Compound, System, Theory, Remark, Initial-state Zr 3d core-level binding energy shift relative to the pristine crystal for an atom 4.5 Å from the defect center [eV]
zircon (ZrSiO4), "Y_{Zr}-P_{Si} pair, charge 0", DFT (r2SCAN), "such values missed their lab check, which had only other elements", 0.18